Simulation summary

PBEsol gives Cr3Al [Fm-3m] (remark: doubtful; without LO-TO splitting) a highest optical phonon frequency at Γ of 384 1/cm.